DFT results

At the PBEsol level, the monoclinic Sn₂PbSi(010) surface (P2₁/m, no. 11) (4.4 Å thick layer) shows a DOS within ~0.2 eV of E_F of 0.465 states/eV per atom.
At the rSCAN level, the hcp Mg(0001) surface (P6₃/mmc, no. 194) (15.4 Å thick layer) (remark: doubtful: the k-mesh, or the interpolation on it, may be too coarse) shows a DOS within ~0.2 eV of E_F of 0.416 states/eV per atom.
According to PBEsol, a (110)-oriented slab of ScAu₂In (about 7 Å thick, with palladium in place of the outermost gold) (remark: doubtful) has a DOS within ~0.2 eV of E_F of 0.551 states/eV per atom.
At the PBEsol level, the orthorhombic AgPbSn(110) surface (Fmmm, no. 69) (4.9 Å thick layer) (remark: doubtful: the k-mesh, or the interpolation on it, may be too coarse) shows a DOS within ~0.2 eV of E_F of 0.561 states/eV per atom.
According to LDA, tetragonal ZrCoNiSi₂ (I4̄m2, no. 119) has a DOS within ~0.2 eV of E_F of 0.738 states/eV per atom, a spin polarisation of the electronic states near the Fermi level of 9.50 % and a maximum site-projected spin moment of 0.288 Bohr magnetons.
According to PBEsol, WC-type MoC has a DOS within ~0.2 eV of E_F of 0.210 states/eV per atom and a mean carrier speed at the Fermi energy of 5.747 10⁵ m/s.
At the PW91 level, hcp Ru (P6₃/mmc, no. 194) shows a DOS within ~0.2 eV of E_F of 0.805 states/eV per atom.
At the r2SCAN level, the orthorhombic NiAl(001) surface (Pmmn, no. 59) (5.1 Å thick layer) shows a DOS within ~0.2 eV of E_F of 0.523 states/eV per atom.
At the PBEsol level, the cubic NiTi₂(111) surface (Fm3̄m, no. 225) (13.3 Å thick layer) shows a DOS within ~0.2 eV of E_F of 1.707 states/eV per atom.
According to PBEsol, the hexagonal MoP(112̄0) surface (P6̄m2, no. 187) (8.0 Å thick layer) has a DOS within ~0.2 eV of E_F of 0.889 states/eV per atom.
According to PBEsol, the orthorhombic VW(010) surface (Cmmm, no. 65) (6.6 Å thick layer) has a DOS within ~0.2 eV of E_F of 1.129 states/eV per atom.
According to PBE+D3, the (11-20) surface of 6R-CaSi2 (R-3m) (5.8 Å film) has a DOS within ~0.2 eV of E_F of 0.435 states/eV per atom.
According to PBEsol, the tetragonal PtCuAl₄(100) surface (I422, no. 97) (6.1 Å thick layer) (remark: doubtful) has a DOS within ~0.2 eV of E_F of 0.520 states/eV per atom.
According to optB88-vdW, the Heusler NbRu₂Al(110) surface (4.3 Å thick layer) has a DOS within ~0.2 eV of E_F of 0.858 states/eV per atom.
At the PBE level, the orthorhombic MoCoSi(100) surface (Pnma, no. 62) (12.1 Å thick layer) shows a DOS within ~0.2 eV of E_F of 0.960 states/eV per atom.
At the WC level, TaNb (Cmmm) shows a DOS within ~0.2 eV of E_F of 1.386 states/eV per atom and a mean carrier speed at the Fermi energy of 5.444 10⁵ m/s.